Simulation summary

monoclinic HfO2, Tc atom occupying a Hf lattice site, charge +1, spin 1, about C1 symmetry, nucleus: Hf with 7 O at 2.03 to 2.24 Å, 3.41 Å from the atom with the most spin | PBEsol on HSE06 geometries | atomic spin population (Voronoi partitioning): 0.006 electrons
3C-SiC (F-43m), Mn at the Si position (Mn_Si), 3C polytype, charge -2, spin 5/2, about Td symmetry, nucleus: Si with 4 C at 1.82 to 1.90 Å, 3.08 Å from the atom with the most spin, mean of 12 alike | DD-PBE0 on HSE06 geometries | atomic spin population (Voronoi partitioning): 0.027 electrons